We ran r²SCAN on an O atom (bonded to 2 In and 1 Ga; 3.42 Å from the defect) at interstitial H (charge +1; as a hydroxyl; nearest metals In at 2.5 Å, In at 2.7 Å, In at 2.9 Å, In at 3.0 Å and In at 3.1 Å) in amorphous In-Ga-O with In:Ga = 3:1 (remark: not checked against measurements; a learned potential made the glass; without the cell's charged background, about 0.2 eV higher per unit of positive charge; with the core hole its sign may differ) and found that its O 1s BE shift (initial state only) vs. mean O BE of the defect-free film is -0.18 eV and its O 1s binding energy shift in the initial-state approximation, relative to the same atom without the defect is 0.06 eV.

We ran r²SCAN on an O atom (bonded to 2 Ga and 1 Zn; 3.89 Å from the defect) at an O vacancy (charge +2; the missing O was bonded to 2 Ga and 1 Zn; nearest metals Ga at 2.3 Å, Zn at 2.4 Å, Ga at 2.6 Å, Ga at 3.5 Å and Ga at 3.6 Å) in a-InGaZnO (In:Ga:Zn = 1:4:1) (remark: not checked against measurements; a learned potential made the glass; without the cell's charged background, about 0.2 eV higher per unit of positive charge; with the core hole its sign may differ) and found that its O 1s BE shift (initial state only) vs. mean O BE of the defect-free film is -0.14 eV and its O 1s binding energy shift in the initial-state approximation, relative to the same atom without the defect is 0.01 eV.

We ran r²SCAN on an O atom (bonded to 1 In and 2 Ga; 3.09 Å from the defect) at an O vacancy (charge +2; the missing O was bonded to 2 In, 1 Ga and 1 Zn; nearest metals Ga at 2.1 Å, In at 2.3 Å, Zn at 2.6 Å, In at 3.1 Å and Zn at 3.3 Å) in amorphous In-Ga-Zn oxide (In:Ga:Zn = 1:2:1) (remark: not checked against measurements; a learned potential made the glass; without the cell's charged background, about 0.2 eV higher per unit of positive charge; with the core hole its sign may differ) and found that its O 1s BE shift (initial state only) vs. mean O BE of the defect-free film is -0.46 eV and its O 1s binding energy shift in the initial-state approximation, relative to the same atom without the defect is -0.03 eV.

When an O atom (bonded to 1 Ga and 2 Zn; 3.54 Å from the defect) at interstitial H (charge +1; as a hydroxyl; nearest metals Zn at 2.4 Å, Ga at 2.4 Å, Zn at 2.5 Å, Zn at 2.7 Å and Ga at 2.9 Å) in amorphous Ga-Zn-O with Ga:Zn = 1:2 is calculated with r²SCAN (remark: not checked against measurements; a learned potential made the glass; without the cell's charged background, about 0.2 eV higher per unit of positive charge; with the core hole its sign may differ), the O 1s BE shift (initial state only) vs. mean O BE of the defect-free film is -0.25 eV and the O 1s binding energy shift in the initial-state approximation, relative to the same atom without the defect is 0.17 eV.

We ran r²SCAN on an O atom (neighbours Zn at 1.97 Å (which has 4 O), Zn at 2.06 Å (5 O), In at 2.17 Å (6 O), Zn at 2.41 Å (4 O); 2.59 Å from the defect) at an O vacancy with one H 2.6 Å away (charge -1; as H on metal; the missing O was bonded to 2 In and 1 Zn; the metals nearest to the vacant site are Zn at 1.7 Å, In at 1.7 Å, In at 1.9 Å, In at 3.2 Å and Zn at 3.7 Å) in amorphous In-Zn oxide (In:Zn = 1:2) (remark: not checked against measurements; a learned potential made the glass; metals trap two of the electrons, and in HSE06 such forms are almost never as stable as charge +1; without the cell's charged background, about 0.2 eV higher per unit of positive charge; with the core hole its sign may differ) and found that its O 1s BE shift (initial state only) vs. mean O BE of the defect-free film is -0.54 eV and its O 1s binding energy shift in the initial-state approximation, relative to the same atom without the defect is -0.64 eV.

When an O atom (bonded to 2 In and 2 Zn; 2.58 Å from the defect) at an O vacancy with one H 4.8 Å away (charge -1; as H on metal; the missing O was bonded to 1 In and 2 Zn; the metals nearest to the vacant site are In at 1.4 Å, Zn at 2.0 Å, Zn at 2.5 Å, Zn at 3.1 Å and Zn at 3.3 Å) in a-InGaZnO (In:Ga:Zn = 1:1:2) is calculated with r²SCAN (remark: not checked against measurements; a learned potential made the glass; metals trap two of the electrons, and in HSE06 such forms are almost never as stable as charge +1; without the cell's charged background, about 0.2 eV higher per unit of positive charge; with the core hole its sign may differ), the O 1s BE shift (initial state only) vs. mean O BE of the defect-free film is -0.39 eV and the O 1s binding energy shift in the initial-state approximation, relative to the same atom without the defect is -0.21 eV.

When an O atom (of a hydroxyl; neighbours Ga at 1.88 Å (which has 5 O), Zn at 2.01 Å (5 O); H at 0.972 Å; 0.97 Å from the defect) at interstitial H (charge -1; as a hydroxyl; nearest metals Ga at 2.4 Å, Zn at 2.5 Å, Zn at 2.7 Å, Ga at 3.2 Å and Ga at 3.2 Å) in amorphous Ga-Zn-O with Ga:Zn = 2:1 is calculated with r²SCAN (remark: not checked against measurements; a learned potential made the glass; metals trap two of the electrons; without the cell's charged background, about 0.2 eV higher per unit of positive charge; with the core hole its sign may differ), the O 1s BE shift (initial state only) vs. mean O BE of the defect-free film is 0.55 eV and the O 1s binding energy shift in the initial-state approximation, relative to the same atom without the defect is 0.30 eV.

We ran r²SCAN on an O atom (bonded to 3 Ga; 2.72 Å from the defect) at an O vacancy holding one H (charge +1; as H on metal; the missing O was bonded to 3 Ga; nearest metals Ga at 1.8 Å, Ga at 2.0 Å, Ga at 2.1 Å, Ga at 3.1 Å and Ga at 3.6 Å) in amorphous In-Ga-O with In:Ga = 1:5 (remark: not checked against measurements; a learned potential made the glass; without the cell's charged background, about 0.2 eV higher per unit of positive charge; with the core hole its sign may differ) and found that its O 1s BE shift (initial state only) vs. mean O BE of the defect-free film is 0.36 eV and its O 1s binding energy shift in the initial-state approximation, relative to the same atom without the defect is -0.16 eV.

We ran r²SCAN on an O atom (bonded to 1 Ga and 2 Zn; 3.30 Å from the defect) at an O vacancy (charge 0; the missing O was bonded to 4 Zn; nearest metals Zn at 1.3 Å, Zn at 1.7 Å, Zn at 1.8 Å, Zn at 2.9 Å and Zn at 3.5 Å) in amorphous Ga-Zn-O with Ga:Zn = 1:5 (remark: not checked against measurements; a learned potential made the glass; with the core hole its sign may differ) and found that its O 1s BE shift (initial state only) vs. mean O BE of the defect-free film is -0.21 eV and its O 1s binding energy shift in the initial-state approximation, relative to the same atom without the defect is 0.01 eV.

When an O atom (bonded to 4 In; 3.78 Å from the defect) (the higher in shift of 2 such) at interstitial H (charge -1; as a hydroxyl; nearest metals In at 2.4 Å, In at 2.7 Å, In at 2.7 Å, In at 2.8 Å and Zn at 2.8 Å) in amorphous In-Zn-O with In:Zn = 2:1 is calculated with r²SCAN (remark: not checked against measurements; a learned potential made the glass; the structure isn't a minimum in HSE06; it may ionize in a larger cell; metals trap two of the electrons, and in HSE06 such forms are almost never as stable as charge +1; without the cell's charged background, about 0.2 eV higher per unit of positive charge; with the core hole its sign may differ), the O 1s BE shift (initial state only) vs. mean O BE of the defect-free film is 0.15 eV and the O 1s binding energy shift in the initial-state approximation, relative to the same atom without the defect is -0.11 eV.

When an O atom (bonded to 3 Ga; 2.44 Å from the defect) at an O vacancy (charge 0; the missing O was bonded to 1 Ga and 3 Zn; nearest metals Zn at 1.2 Å, Ga at 1.4 Å, Zn at 3.0 Å, Zn at 3.2 Å and Ga at 3.2 Å) in amorphous In-Ga-Zn oxide (In:Ga:Zn = 1:3:2) is calculated with r²SCAN (remark: not checked against measurements; a learned potential made the glass; includes a lasting rearrangement of the glass; with the core hole its sign may differ), the O 1s BE shift (initial state only) vs. mean O BE of the defect-free film is -0.06 eV and the O 1s binding energy shift in the initial-state approximation, relative to the same atom without the defect is 0.30 eV.

When an O atom (bonded to 1 Ga and 2 Zn; 2.83 Å from the defect) at an O vacancy holding two H (charge +2; as one H on metal and a hydroxyl; the missing O was bonded to 1 Ga and 3 Zn; nearest metals Zn at 1.9 Å, Zn at 2.0 Å, Zn at 2.3 Å, Ga at 3.1 Å and Zn at 3.4 Å) in a-InGaZnO (In:Ga:Zn = 2:1:3) is calculated with r²SCAN (remark: not checked against measurements; a learned potential made the glass; without the cell's charged background, about 0.2 eV higher per unit of positive charge; with the core hole its sign may differ), the O 1s BE shift (initial state only) vs. mean O BE of the defect-free film is 0.13 eV and the O 1s binding energy shift in the initial-state approximation, relative to the same atom without the defect is 0.28 eV.

We ran r²SCAN on an O atom (bonded to 1 In and 2 Ga; to 1 In, 1 Ga and 1 Zn without the defect; 1.63 Å from the defect) at an O vacancy (charge +2; the missing O was bonded to 2 Ga and 1 Zn; nearest metals Ga at 1.8 Å, Zn at 1.9 Å, Ga at 2.7 Å, In at 3.1 Å and Zn at 3.1 Å) in a-InGaZnO (In:Ga:Zn = 1:3:6) (remark: not checked against measurements; a learned potential made the glass; without the cell's charged background, about 0.2 eV higher per unit of positive charge; with the core hole its sign may differ) and found that its O 1s BE shift (initial state only) vs. mean O BE of the defect-free film is -0.12 eV and its O 1s binding energy shift in the initial-state approximation, relative to the same atom without the defect is 0.21 eV.

We ran r²SCAN on an O atom (bonded to 1 In and 2 Ga; to 1 In, 1 Ga and 1 Zn without the defect; 2.75 Å from the defect) at an O vacancy with one H 2.5 Å away (charge -1; as H on metal; the missing O was bonded to 1 In and 2 Zn; the metals nearest to the vacant site are Zn at 1.2 Å, In at 1.9 Å, Zn at 2.8 Å, Ga at 3.1 Å and Ga at 3.4 Å) in low-density amorphous InGaZnO4 (5.24 g/cm³) (remark: not checked against measurements; a learned potential made the glass; metals trap two of the electrons, and in HSE06 such forms are almost never as stable as charge +1; without the cell's charged background, about 0.2 eV higher per unit of positive charge; with the core hole its sign may differ) and found that its O 1s BE shift (initial state only) vs. mean O BE of the defect-free film is -0.50 eV and its O 1s binding energy shift in the initial-state approximation, relative to the same atom without the defect is -0.56 eV.

When an O atom (bonded to 3 Ga; 2.85 Å from the defect) at an O vacancy holding one H (charge +1; as H on metal; the missing O was bonded to 2 Ga and 1 Zn; nearest metals Ga at 1.8 Å, Zn at 2.1 Å, Ga at 2.8 Å, Zn at 2.9 Å and Ga at 3.2 Å) in amorphous Ga-Zn-O with Ga:Zn = 1:1 is calculated with r²SCAN (remark: not checked against measurements; a learned potential made the glass; without the cell's charged background, about 0.2 eV higher per unit of positive charge; with the core hole its sign may differ), the O 1s BE shift (initial state only) vs. mean O BE of the defect-free film is 0.57 eV and the O 1s binding energy shift in the initial-state approximation, relative to the same atom without the defect is 0.07 eV.

When an O atom (bonded to 1 Ga and 3 Zn; 3.04 Å from the defect) at interstitial H (charge +1; as a hydroxyl; nearest metals Zn at 2.3 Å, Ga at 2.6 Å, Ga at 2.7 Å, In at 2.9 Å and Zn at 2.9 Å) in a-InGaZnO (In:Ga:Zn = 1:1:4) is calculated with r²SCAN (remark: not checked against measurements; a learned potential made the glass; without the cell's charged background, about 0.2 eV higher per unit of positive charge; with the core hole its sign may differ), the O 1s BE shift (initial state only) vs. mean O BE of the defect-free film is 0.55 eV and the O 1s binding energy shift in the initial-state approximation, relative to the same atom without the defect is 0.12 eV.

When an O atom (bonded to 2 In and 1 Ga; 3.33 Å from the defect) at an O vacancy holding one H (charge +1; as H on metal; the missing O was bonded to 1 In and 2 Ga; nearest metals Ga at 1.6 Å, In at 2.1 Å, Ga at 2.1 Å, In at 3.5 Å and Ga at 3.7 Å) in amorphous In-Ga-O with In:Ga = 1:1 is calculated with r²SCAN (remark: not checked against measurements; a learned potential made the glass; without the cell's charged background, about 0.2 eV higher per unit of positive charge; with the core hole its sign may differ), the O 1s BE shift (initial state only) vs. mean O BE of the defect-free film is 0.27 eV and the O 1s binding energy shift in the initial-state approximation, relative to the same atom without the defect is 0.28 eV.

We ran r²SCAN on an O atom (bonded to 3 Ga; 3.30 Å from the defect) (the higher in shift of 2 such) at interstitial H (charge -1; as H on metal; nearest metals Ga at 1.6 Å, Ga at 2.8 Å, Ga at 2.9 Å, Ga at 3.0 Å and Ga at 3.2 Å) in Ga2O3 in the amorphous state (remark: not checked against measurements; a learned potential made the glass; usually not the lowest form at this charge; without the cell's charged background, about 0.2 eV higher per unit of positive charge; with the core hole its sign may differ) and found that its O 1s BE shift (initial state only) vs. mean O BE of the defect-free film is 0.79 eV and its O 1s binding energy shift in the initial-state approximation, relative to the same atom without the defect is -0.07 eV.

We ran r²SCAN on an O atom (bonded to 1 In and 2 Zn; 3.02 Å from the defect) at an O vacancy holding one H (charge -1; as H on metal; the missing O was bonded to 1 In, 1 Ga and 2 Zn; nearest metals Zn at 1.8 Å, Zn at 1.9 Å, Ga at 2.1 Å, In at 2.4 Å and In at 3.4 Å) in amorphous In-Ga-Zn oxide (In:Ga:Zn = 2:3:1) (remark: not checked against measurements; a learned potential made the glass; metals trap two of the electrons, and in HSE06 such forms are almost never as stable as charge +1; without the cell's charged background, about 0.2 eV higher per unit of positive charge; with the core hole its sign may differ) and found that its O 1s BE shift (initial state only) vs. mean O BE of the defect-free film is -0.75 eV and its O 1s binding energy shift in the initial-state approximation, relative to the same atom without the defect is -0.44 eV.

When an O atom (bonded to 1 In and 3 Zn; 2.87 Å from the defect) at interstitial H (charge -1; as H on metal; nearest metals Ga at 1.7 Å, In at 1.8 Å, Zn at 3.0 Å, In at 3.0 Å and Zn at 3.1 Å) in a-InGaZnO (In:Ga:Zn = 2:1:2) is calculated with r²SCAN (remark: not checked against measurements; a learned potential made the glass; usually not the lowest form at this charge; includes a lasting rearrangement of the glass; without the cell's charged background, about 0.2 eV higher per unit of positive charge; with the core hole its sign may differ), the O 1s BE shift (initial state only) vs. mean O BE of the defect-free film is 0.33 eV and the O 1s binding energy shift in the initial-state approximation, relative to the same atom without the defect is -0.09 eV.

We ran r²SCAN on an O atom (bonded to 3 In; 2.83 Å from the defect) at an O vacancy holding one H (charge +1; as H on metal; the missing O was bonded to 4 In; nearest metals In at 2.1 Å, In at 2.1 Å, In at 2.4 Å, In at 2.5 Å and In at 3.5 Å) in In2O3 in the amorphous state (remark: not checked against measurements; a learned potential made the glass; without the cell's charged background, about 0.2 eV higher per unit of positive charge; with the core hole its sign may differ) and found that its O 1s BE shift (initial state only) vs. mean O BE of the defect-free film is -0.21 eV and its O 1s binding energy shift in the initial-state approximation, relative to the same atom without the defect is 0.21 eV.

We ran r²SCAN on an O atom (bonded to 2 In and 2 Ga; 3.34 Å from the defect) at interstitial H (charge -1; as a hydroxyl; nearest metals Ga at 2.3 Å, In at 2.5 Å, In at 2.5 Å, In at 2.8 Å and Ga at 3.1 Å) in amorphous In-Ga-O with In:Ga = 1:2 (remark: not checked against measurements; a learned potential made the glass; metals trap two of the electrons, and in HSE06 such forms are almost never as stable as charge +1; includes a lasting rearrangement of the glass; without the cell's charged background, about 0.2 eV higher per unit of positive charge; with the core hole its sign may differ) and found that its O 1s BE shift (initial state only) vs. mean O BE of the defect-free film is 0.33 eV and its O 1s binding energy shift in the initial-state approximation, relative to the same atom without the defect is -0.04 eV.

When an O atom (bonded to 3 Ga; 3.70 Å from the defect) at interstitial H (charge +1; as a hydroxyl; nearest metals Ga at 2.4 Å, Ga at 2.4 Å, Ga at 2.6 Å, Zn at 2.7 Å and Zn at 3.1 Å) in amorphous Ga-Zn oxide (Ga:Zn = 5:1) is calculated with r²SCAN (remark: not checked against measurements; a learned potential made the glass; without the cell's charged background, about 0.2 eV higher per unit of positive charge; with the core hole its sign may differ), the O 1s BE shift (initial state only) vs. mean O BE of the defect-free film is -0.33 eV and the O 1s binding energy shift in the initial-state approximation, relative to the same atom without the defect is 0.02 eV.

We ran r²SCAN on an O atom (bonded to 3 In and 1 Ga; 2.57 Å from the defect) at interstitial H (charge +1; as a hydroxyl; nearest metals In at 2.4 Å, In at 2.4 Å, In at 3.0 Å, Ga at 3.1 Å and Ga at 3.1 Å) in amorphous In-Ga-O with In:Ga = 2:1 (remark: not checked against measurements; a learned potential made the glass; without the cell's charged background, about 0.2 eV higher per unit of positive charge; with the core hole its sign may differ) and found that its O 1s BE shift (initial state only) vs. mean O BE of the defect-free film is -0.26 eV and its O 1s binding energy shift in the initial-state approximation, relative to the same atom without the defect is 0.03 eV.

We ran r²SCAN on an O atom (bonded to 1 In, 1 Ga and 2 Zn; to 1 Ga and 2 Zn without the defect; 2.73 Å from the defect) at an O vacancy holding one H (charge +1; as H on metal; the missing O was bonded to 2 In and 2 Zn; nearest metals In at 1.9 Å, Zn at 2.0 Å, Zn at 2.4 Å, In at 2.6 Å and Ga at 3.5 Å) in a-InGaZnO (In:Ga:Zn = 5:1:3) (remark: not checked against measurements; a learned potential made the glass; without the cell's charged background, about 0.2 eV higher per unit of positive charge; with the core hole its sign may differ) and found that its O 1s BE shift (initial state only) vs. mean O BE of the defect-free film is 0.68 eV and its O 1s binding energy shift in the initial-state approximation, relative to the same atom without the defect is 0.23 eV.

When an O atom (neighbours Ga at 1.89 Å (which has 4 O), Ga at 1.93 Å (3 O), Zn at 2.02 Å (5 O), In at 2.35 Å (5 O); 2.51 Å from the defect) at an O vacancy holding one H (charge +1; as H on metal; the missing O was bonded to 2 In, 1 Ga and 1 Zn; nearest metals Ga at 1.9 Å, Zn at 2.1 Å, In at 2.3 Å, In at 2.7 Å and In at 3.2 Å) in a-InGaZnO (In:Ga:Zn = 3:2:1) is calculated with r²SCAN (remark: not checked against measurements; a learned potential made the glass; without the cell's charged background, about 0.2 eV higher per unit of positive charge; with the core hole its sign may differ), the O 1s BE shift (initial state only) vs. mean O BE of the defect-free film is 0.45 eV and the O 1s binding energy shift in the initial-state approximation, relative to the same atom without the defect is 0.36 eV.

We ran r²SCAN on an O atom (bonded to 2 In and 2 Zn; 2.41 Å from the defect) at an O vacancy with one H 2.8 Å away (charge -1; as H on metal; the missing O was bonded to 3 In; the metals nearest to the vacant site are In at 1.6 Å, In at 1.8 Å, In at 2.3 Å, In at 3.2 Å and Ga at 3.6 Å) in a-InGaZnO (In:Ga:Zn = 3:1:1) (remark: not checked against measurements; a learned potential made the glass; it may ionize in a larger cell; metals trap two of the electrons, and in HSE06 such forms are almost never as stable as charge +1; without the cell's charged background, about 0.2 eV higher per unit of positive charge; with the core hole its sign may differ) and found that its O 1s BE shift (initial state only) vs. mean O BE of the defect-free film is -0.52 eV and its O 1s binding energy shift in the initial-state approximation, relative to the same atom without the defect is -0.27 eV.

When an O atom (of a hydroxyl; neighbours Zn at 1.97 Å (which has 5 O), In at 2.18 Å (5 O); H at 0.974 Å; 0.97 Å from the defect) at interstitial H (charge -1; as a hydroxyl; nearest metals Zn at 2.5 Å, In at 2.6 Å, In at 2.6 Å, In at 2.7 Å and In at 3.1 Å) in amorphous In-Zn-O with In:Zn = 5:1 is calculated with r²SCAN (remark: not checked against measurements; a learned potential made the glass; it may ionize in a larger cell; metals trap two of the electrons, and in HSE06 such forms are almost never as stable as charge +1; includes a lasting rearrangement of the glass; without the cell's charged background, about 0.2 eV higher per unit of positive charge; with the core hole its sign may differ), the O 1s BE shift (initial state only) vs. mean O BE of the defect-free film is 0.00 eV and the O 1s binding energy shift in the initial-state approximation, relative to the same atom without the defect is 0.41 eV.